DFT results

Q: What does PBEsol on HSE06 geometries give for F on O's site next to Zn on Sn's site in rutile SnO2 (P42/mnm) (charge 0, spin 1/2, about Cs symmetry, nucleus: Sn with 6 O at 2.03 to 2.09 Å, 4.8 Å from the atom with the most spin, mean of 2 alike) (remark: the isotropic part lacks core polarization)?
A: The isotropic ¹¹⁹Sn hyperfine coupling a is 30.7 MHz and the axial ¹¹⁹Sn hyperfine coupling b (A∥ = a + 2b) is -0.51 MHz.